Calculated properties

Crystal	Space group	Case	Functional	Remark	Result
AlMo3	Pm-3n, cubic	oxygen hopping between interstitial positions	RPBE on rescaled r2SCAN geometries	not checked against measurements	migration barrier for diffusion in three dimensions (without zero-point energy) 0.40 eV; migration barrier for diffusion in three dimensions (with zero-point energy from r2SCAN) 0.37 eV
aqueous cleavage of the Si-O bond of SiF2-O in the ring SiF2O(SiH2O)4 (a cluster model of SiO2) by HF with H3O⁺	-	reactants plus 3 explicit H2O, preformed etchant complex conc. 1 M, associative mechanism	B3LYP-D4/C-PCM	this method missed its lab check	Gibbs energy rise at 25 °C (between the two points that set ωB97M-V's barrier) 55.7 kJ/mol
a-HfO2 (6.7 OH/nm²)	-	tricarbonyl(trimethylenemethane)ruthenium adsorbed on a full inhibitor layer of aniline (bound by aniline + OH* → C6H6N* + H2O; 4.2 per nm²), in-plane cell area 1.19 nm², pressure of the gas 10 Pa	transition-state theory on rev-vdW-DF2//r2SCAN+rVV10	not checked against measurements; one patch of a glass that a learned potential made; with estimated vibrations	log10 of the equilibrium fractional coverage by the intact molecule, ignoring reactions (250 °C) -10.4
exposed (100) plane of delta-phase ZnCl2	-	reaction Zn(NMe3)2* + 2 Cl* → Zn vacancy + ZnCl2(NMe3)2(g) at a top Zn atom (originally bonded to 4 Cl), A = 1.82 nm² per surface cell	RPBE//r2SCAN+rVV10	not checked against measurements; a state may be metastable; includes a rearrangement of the surface	desorption energy of the etch product -0.57 eV
cubic indium oxide	-	oxygen vacancy adjacent to interstitial hydrogen, total spin moment of 1 μB in the +2 charge state and 0 μB in the +1 charge state, with a metastable structure in the +2 charge state	HSE06	one charge is never the lowest (negative U); the pair isn't bound at some charges; from an extrapolated curve; such values missed their lab check	relaxation energy (charge +2, from the geometry of charge +1) 2.58 eV; relaxation energy (charge +1, from the geometry of charge +2) 1.45 eV
SiO2/Si3N4 interface	-	Si atom (bonded to 3 O at 1.62 to 1.67 Å and 1 Si at 2.35 Å; 1.4 Å from the defect's centre; 3.1 Å into the amorphous SiO2 from the interface) at an O vacancy (charge 0; 4.0 Å into the amorphous SiO2 from the interface) in a stack	HSE06	one small model of the interface	intrinsic-atomic-orbital (IAO) charge of Si (ground state) 1.36 e
attack by H2O2, with retention of its O–O bond, that ruptures the Ga–O bond of a Ga(OH)2(H2O)-OGa(OH)2(H2O) cluster representing Ga2O3 in aqueous medium	-	3 extra explicit H2O, [etchant] = 1 M, incoming ligand coordinates to the metal first	ωB97M-V/C-PCM//B3LYP-D4	this method missed its lab check; in ωB97M-V/SMD it lies below a neighboring minimum, so is no barrier from that side; includes the metal's uptake of water; the metal may hold too few waters; forms with a further bridge, which can be much lower, were left out	Gibbs energy of the first transition state relative to the separated reactants (Ga-O forms, 25 °C) 3.8 kJ/mol; Gibbs energy of the second transition state relative to the separated reactants (2 H transfers, 25 °C) 14.0 kJ/mol
reaction Si(CH3)3(OC(CF3)(CHC(CF3)(O)))* → hfac* + Si(CH3)3* on Ru(0001)	-	hfac: hexafluoroacetylacetonate	optB88-vdW//rev-vdW-DF2	not checked against measurements	reaction energy (each species adsorbed separately) 0.21 eV
bare (100) face of TiN	-	reaction RuO4 → RuO3* + O* at a full inhibitor layer of trimethoxy(propyl)silane (bound by Si(nPr)(OMe)3 → SiC5H13O2* + CH3O*; 1.7 per nm²), less one molecule per cell,, in-plane cell area 1.78 nm², pressure of the gas 10 Pa	transition-state theory on optB88-vdW//r2SCAN+rVV10	not checked against measurements; from a constrained structure, not a true saddle; other bonds change too; with estimated vibrations	log10 of the reverse rate constant in s⁻¹ (250 °C) 5.5
magnesium oxide (MgO)	Fm-3m, cubic	nitrogen incorporated on the oxygen sublattice, charge -1, defect conc. 1E20 cm-3, w/o free-carrier scattering	PBEsol (partly with r2SCAN force constants) + T-matrix and Boltzmann transport	the same calculation in r2SCAN missed its lab check on dopants that give free carriers; the defect's scattering is probably a little low	lattice thermal conductivity at 200 K 81.5 W/(m K); lattice thermal conductivity at 400 K 37.1 W/(m K); lattice thermal conductivity at 600 K 23.3 W/(m K)
interstitial H near the interface of amorphous HfO2 on monolayer MoS2	-	5.4 Å into the amorphous HfO2 from interface 2, bonded to 1 O at charge +1, bonded to 3 Hf at charge -1	r2SCAN+rVV10	one site in one model; shallow levels aren't counted	stable charge across the gap of monolayer MoS2 1 e
α-cristobalite SiO2(101) with 4.9 Q³ silanols/nm²	-	C atom (in C9H23HfN3; bonded to 3 H and N; C-N 1.46 Å) of the adsorbed product of the step O-Hf(NEtMe)3* + H → O-Hf(NEtMe)2(NMeCHMe)* + H2 (earlier: Hf(NEtMe)4 binds at O-H and loses NEtMe as HNEtMe), θ = 0.61 nm⁻²	r2SCAN ΔSCF on r2SCAN+rVV10 geometries	its lab check passed, but had no case like this; the product may have lower forms	core-level C 1s binding energy (from the vacuum level of the adsorbate-free surface, calibrated to one measured line) 291.19 eV
H2(ads) + Cl(ads) → HCl(ads) + H(ads) on Al/Ni-terminated NiAl(110)	-	-	r2SCAN+rVV10//rev-vdW-DF2	the same calculation in rev-vdW-DF2 missed its lab check; DFT didn't follow the whole path	activation barrier from the separately adsorbed reactants 0.85 eV
diamond cubic silicon	-	substitutional tin atom adjacent to interstitial fluorine, q = 0, S = 1/2, approximate Cs symmetry	DD-PBE0 on HSE06 geometries	this charge is never the stable one; probably depends on the cell's size	net spin on all the F atoms 0.02 electrons; net spin on all the Si atoms 0.83 electrons; net spin on all the Sn atoms 0.14 electrons
amorphous 4:1:1 indium-gallium-zinc oxide	-	O atom (bonded to 4 In; 3.32 Å from the defect) at an O vacancy holding two H (charge 0; as two H on metals; the missing O was bonded to 4 In; nearest metals In at 2.2 Å, In at 2.2 Å, In at 2.2 Å, In at 2.3 Å and In at 3.7 Å)	r2SCAN	such values missed their lab check; a learned potential made the glass; includes a lasting rearrangement of the glass; the sign means little, as η is near 1	quadrupole coupling C_Q of ¹⁷O -1.91 MHz; field-gradient asymmetry η 0.98
tantalum disilicide (TaSi2)	P6222, hexagonal	-	PBEsol on rescaled r2SCAN geometries	not checked against measurements	bulk ballistic conductance per area at 300 K (along [11-20]) 0.374 ×10¹⁵ S/m²
NbF4 adspecies on the Si termination of NbSi2(10-12)	-	-	rev-vdW-DF2	this method missed its lab check; some starts fell apart, so it may be short-lived	adsorption energy (negative if bound) -2.17 eV; formation energy (against Nb(s), HF(g) and H2(g)) -4.86 eV
reaction Ti(CH3)2Cp2* → Ti(CH3)Cp2* + CH3* on Al-terminated Al3Ti(110)	-	-	harmonic transition-state theory on optB88-vdW//rev-vdW-DF2	the same calculation in rev-vdW-DF2 missed its lab check on barriers; it probably has a faster way to split; an earlier saddle may be higher	log10 of the forward rate constant in s⁻¹ (200 °C) 11.3; log10 of the forward rate constant in s⁻¹ (300 °C) 11.7; log10 of the forward rate constant in s⁻¹ (400 °C) 11.9; log10 of the backward rate constant in s⁻¹ (300 °C, per site at unit coverages) 8.2; log10 of the reaction probability per collision from the gas (300 °C) -0.1
hydrogen-containing amorphous carbon (36 at.% H, cell formula C96H54)	-	reaction C=C + H2O → C(OH)-CH of one molecule with one C=C bond, at one 1.34 Å bond picked as typical, with the attacked C bonded to 1 H and 2 C, and the double bond's other C to 3 C at angles of 117° and 126° to the bond	r2SCAN+rVV10	this method missed its lab check on reaction energies; the glass is a bond-switching model	reaction energy (from the free gas and the empty glass, negative if favourable) 0.85 eV
polar Pca2₁ phase of HfO2 with 6.25 cat.% Y and compensating vacancies on 1.56% of O sites	-	(111) thin film under 0% epitaxial strain, equal biaxial, one Hf30Y2O63 SQS supercell, single-domain, Cartesian 1 along the longest lattice vector of the polar cell, 3 along +P with fluorite as the zero of polarization	r2SCAN+rVV10	not checked against measurements	elastic constant C44 92 GPa; elastic constant C55 86 GPa; elastic constant C66 125 GPa
silicon carbide (SiC)	P63mc, hexagonal	Cu dopant on the Si sublattice at the C core of the 30° Shockley partial on the basal plane, 4H polytype, Burgers vector 1/3⟨1-100⟩, line along ⟨11-20⟩, glide plane (0001), core structure: glide set, with its core atoms paired along the line, one defect per 12.3 Å of line	dielectric-dependent r2SCAN hybrid on r2SCAN geometries	the same calculation in r2SCAN missed its lab check in Si	binding energy to the dislocation (positive if they attract, charge -1) 1.78 eV
zinc blende GaN	-	no applied stress or strain	r2SCAN	not checked against measurements	energy relative to the wurtzite phase 14.0 meV per formula unit
niobium trialuminide (Al3Nb)	I4/mmm, tetragonal	random distribution of niobium vacancies, D0_22 phase, defects on 48% of Nb sites, or 12.0 per 100 total sites	PBEsol	a cell changed shape, which a film might not allow	density 3.52 g/cm³; volume change from the perfect crystal with as many sites (uncertain by 0.5 points or more) -2.6 %
Si0.5Ge0.5(100)-(2×1) surface, each dimer atom capped by one Cl	-	etch step (*Si)SiCl3 → *SiCl + SiCl2(g) (SiCl2 leaving; once the site has reacted with 2 Cl2), A = 1.22 nm² per surface cell	RPBE//r2SCAN+rVV10	r2SCAN+rVV10 missed its lab check on barriers; includes the strain of a crowded layer; one random arrangement of the alloy	activation barrier 0.52 eV; reverse barrier (from the adsorbed products) 0.50 eV
carbon (C)	Fd-3m, cubic	substitutional boron atom adjacent to a substitutional nitrogen atom, charge 0, atom: C with 3 C at 1.53 to 1.54 Å and 1 B at 1.57 Å, 1.6 Å from the defect	PBEsol ΔSCF on r2SCAN geometries	such values missed their lab check	core-level C 1s binding-energy shift (relative to the perfect crystal) -1.21 eV
Hf(NMe2)4 adsorbed on β-Si3N4(0001) with 6.0 OH and 6.0 NH per nm²	-	non-dissociative adsorption, θ = 0.67 nm⁻²	RPBE-D3//r2SCAN+rVV10	not checked against measurements; the surface is metastable, as it has a lower form; at best metastable, as a reacted form is lower in r2SCAN+rVV10	adsorption energy (negative if bound) -0.89 eV
C6H6 adlayer on the Ru/Si-terminated RuSi(110) surface (CsCl structure)	-	lateral cell area: 1.7 nm²	optB88-vdW//rev-vdW-DF2	not checked against measurements	mean adsorption energy per adsorbate (negative if bound) (0.6 per nm²) -0.65 eV; mean adsorption energy per adsorbate (negative if bound) (1.2 per nm²) -0.58 eV
isolated slab of 8 cation layers cleaved from bulk α-Al2O3 (corundum, R-3c) along the (0001) plane	-	indices referred to a 4.8 × 4.8 × 13.0 Å cell, in-plane lattice parameters optimized, as-cut areas used, clean surfaces	one-shot HSE06 on r2SCAN+rVV10 orbitals and geometries	not checked against measurements; the k-mesh can miss a band edge	electron affinity (from the bulk band edge, mean of both faces) -0.35 eV
amorphous 3:1:1 indium-gallium-zinc oxide	-	In atom (with a share of the trapped electrons; neighbours O at 2.14, 2.15, 2.31 and 2.33 Å; nearest metal In at 3.04 Å; 2.55 Å from the defect) at interstitial H (charge -1; as a hydroxyl; nearest metals In at 2.5 Å, In at 2.6 Å, In at 2.7 Å, Zn at 2.8 Å and In at 2.8 Å)	r2SCAN ΔSCF	not checked against measurements; a learned potential made the glass; metals trap two of the electrons, and in HSE06 such forms are almost never as stable as charge +1; includes a lasting rearrangement of the glass; without the cell's charged background, about 0.2 eV higher per unit of positive charge	core-level In 3d binding-energy shift (relative to its element's mean in the defect-free film) -0.42 eV
CH3CH2CH2CH3 adsorbed on the Ni(111) surface	-	-	rev-vdW-DF2	this method missed its lab check	adsorption energy (negative if bound) -0.46 eV; formation energy (against CH4(g) and H2(g)) 1.49 eV
AlH3(N(CH3)3) adsorbed on Ir(111) precovered with 11.6 Al per nm²	-	1.03 nm² cell	rev-vdW-DF2	the surface itself rearranges; an adsorbed state may be short-lived; the search may have missed a lower arrangement of the layer	net Bader charge on the adsorbate -0.86 e; work function change on adsorption -1.54 eV; highest harmonic wavenumber of the adsorbate 3044 cm-1
extra H atom at an interstitial site near the amorphous HfO2/amorphous SiO2 interface	-	within amorphous SiO2, 4.0 Å off interface 2, attached to 1 O in charge state q = +1, to 1 Si in charge state q = -1	HISS	one site in one model; a metastable level in HSE06; includes a wider rearrangement of the stack; its depth differs with its charge; the same calculation in HSE06 missed its lab check	transition level above valence band of amorphous HfO2 (0/-1) 3.76 eV